Calculated properties

Q: What does r²SCAN give for an In vacancy with added H near the interface of amorphous HfO2 on amorphous In2O3 (0.8 Å into the amorphous In2O3 from interface 1) (remark: one site in one model; includes a wider rearrangement of the stack; not checked against measurements)?
A: The binding energy (positive if bound) relative to a free H atom (charge +2 before and after) is 4.78 eV and the binding energy (positive if bound) relative to a free H atom (Fermi level at the VBM of amorphous In2O3) is 4.78 eV.

Task: estimate the RPBE//rev-vdW-DF2 result for the reaction Ni(iPr-amd)2(g) + 4 SiH3Cl(g) → NiSi2(s) + 2 CH3CH(CH3)NCHCH3(g) + 2 SiCl2(g) + 2 CH3CN(g) + C2H2(g) + 8 H2(g) (iPr-amd: N,N'-diisopropylacetamidinate) (remark: this method missed its lab check, putting depositions too far uphill).
Answer: electronic reaction energy 5.06 eV, reaction free energy with each gas at 1 bar (200 °C) -2.85 eV, reaction free energy with each gas at 1 bar (300 °C) -4.26 eV and reaction free energy with each gas at 1 bar (400 °C) -5.68 eV